At the r2SCAN+rVV10 level, trigonal W2MoSe4S2 (P3m1, No. 156) shows a me* in the ab plane of 0.29 m0.

According to r2SCAN+U, MgFe(SeO4)2 (I-4m2) has an average Bader volume of Mg of 5.0 Å³, an average Bader volume of Fe of 9.4 Å³, an average Bader volume of Se of 7.9 Å³ and an average Bader volume of O of 13.7 Å³.

At the r2SCAN meta-GGA level, monoclinic Y3RhSi3 (C2/m, No. 12) shows a plasma energy ħω_p of 2.21 eV, a Fermi-surface rms average of vF of 2.72 ×10⁵ m/s, a ρ0 × λ of 29.0 ×10⁻¹⁶ Ω m², a smallest principal plasma frequency of 1.91 eV, a maximum plasma frequency of 2.52 eV and a ρ0λ along the best axis of 22.1 ×10⁻¹⁶ Ω m².

At the r2SCAN meta-GGA level, monoclinic Na3LiNp2S6 (C2/m, No. 12) shows a cell volume per atom of 22.5 Å³/atom.

At the r2SCAN meta-GGA level, Sc2Ta4Al3C3 (C2/c) shows an electric field gradient Vzz at Sc of 2.87 ×10²¹ V/m², a scandium electric field gradient (EFG) asymmetry parameter of 0.30, a Sc NQCC (absolute value) of 15.3 MHz and a highest NQR transition frequency for Sc of 3.25 MHz.

At the r2SCAN+rVV10 level, monoclinic C13H17BCl2N2 (Cc, No. 9) shows an energy above hull (E_hull) of 176 meV atom⁻¹, an atomization energy per atom of 4.71 eV per atom and a volumetric mass density of 1.39 g/cm³.

According to r2SCAN meta-GGA, tetragonal Mg3Pd12Te (P4/mmm, No. 123) has a shortest Mg–Pd bond length of 2.76 Å, a nearest-neighbour Pd–Pd distance of 2.77 Å and a shortest Pd–Te bond length of 2.80 Å.

According to r2SCAN meta-GGA, Pd4BiSe (Imma) has an electric field gradient Vzz at Bi of -30.4 ×10²¹ V/m², a bismuth electric field gradient (EFG) asymmetry parameter of 0.74, a Bi NQCC (absolute value) of 311 MHz, a highest NQR transition frequency for Bi of 49.4 MHz, an electric field gradient Vzz at Se of -12.8 ×10²¹ V/m² and a selenium electric field gradient (EFG) asymmetry parameter of 0.02.